First-principles data

According to r2SCAN+rVV10, B2 F2 O3 Pb1 (P6₃cm) has a mean atomic volume of 10 Å³ per atom. According to PBE, Au3 Bi4 La3 (I4̄3d) has a ρ of 10.76 g/cm³, a decomposition energy (negative if stable) of -67 meV per atom and a cohesive energy of the solid of 4.03 eV/atom. According to HSEsol, Cl6 K2 Sb1 (P1̄) has a magnetic moment per atom of 0.0 μB/atom. At the r²SCAN level, Na2FeO2(OH) (Cc) shows a magnetic moment per atom of 0.0 μB/atom.